Task: estimate the PBEsol result for orthorhombic LiLaRu2O6 in Imm2.
Answer: total magnetic moment per atom 0.1 Bohr magnetons per atom

Task: estimate the r2SCAN result for cubic Mg4SnSiO8 in F-43m (remark: doubtful: it includes the strain energy of another functional's geometry).
Answer: enthalpy of formation -2.8 eV atom⁻¹

Q: What does PBE give for hexagonal In3Br2I in P-6m2 (remark: doubtful)?
A: The average high-frequency dielectric constant is 6.934 and the directionally averaged long-wavelength refractive index is 2.633.

Task: estimate the LDA result for tetragonal LaAlGe in I41md (remark: doubtful).
Answer: N(E) within ~0.2 eV of EF 0.178 states/eV per atom

Q: What does PBE give for rhombohedral SrHfH6 in R-3m?
A: The a is 3.551 Å, the c is 18.52 Å, the D_calc is 6.705 g/cc and the average distance from each atom to its closest neighbor is 2.014 Å.

Q: What does PET-OMAD-S (machine-learned potential) give for cubic SrZrO3 in Pm-3m?
A: The longitudinal wave speed cL in a polycrystal is 7.177 km s⁻¹, the transverse sound velocity vt of the polycrystalline aggregate is 4.077 km s⁻¹ and the Debye temperature (elastic) is 559.0 K.

Task: estimate the WC result for a freestanding sheet of Sn2CO2 (biaxially strained in plane by +6%).
Answer: strain energy 54.41 meV/atom and mean in-plane stress (σxx + σyy)/2 (negative in compression) 5.115 N/m

Task: estimate the HSE06 result for hexagonal AlB5N6 in P-6m2.
Answer: calculated electronic band gap 4.0 eV

Q: What does HSEsol give for CaZnGeSe3 in P-6?
A: The calculated electronic band gap is 0.0 eV.

Q: What does PBEsol give for monoclinic Mg2SiGeN4 in Pc (+0.75% biaxial strain parallel to (010))?
A: The distance from Mg to its farthest first-shell neighbor is 2.126 Å and the strain along the (010) plane normal is -0.544 %.

Task: estimate the optB88-vdW result for hexagonal NbSiC2 in P63mc (P = 20 GPa).
Answer: cell volume per atom 12 Å³/atom

Task: estimate the PBE result for rhombohedral SrMgOS in R3m.
Answer: cell volume per atom 18 Å³/atom